Calculated properties

crystal	system	method	remark	interfacial O–Pt contact density (O in the film, Pt in the electrode) [per nm²]	length of the shortest contact between oxygen in the film and platinum in the electrode [Å]	average contact length d_avg from oxygen in the film to platinum in the electrode [Å]	interfacial Ti–Pt contact density (Ti in the film, Pt in the electrode) [per nm²]	length of the shortest contact between titanium in the film and platinum in the electrode [Å]	average contact length d_avg from titanium in the film to platinum in the electrode [Å]
a shorted capacitor of tetragonal (P4mm) PbTiO3 (001) between Pt(001) electrodes	17 cation planes thick, ending in TiO2, at -3% biaxial strain, fcc Pt strained to fit the film, abrupt single-domain model, at the interface that the polarization points away from	r²SCAN+rVV10	not checked against measurements	14.1	2.04	2.04	28.3	3.13	3.13
a shorted capacitor of tetragonal (P4mm) BaTiO3 (001) between Pt(001) electrodes	9 cation planes thick, ending in TiO2, fcc Pt strained to fit the film, abrupt single-domain model, polarity named as it started, at the interface that the polarization points toward	r²SCAN+rVV10	not checked against measurements; the film lost most of its polarization as it relaxed	12.7	2.12	2.12	25.4	2.86	2.86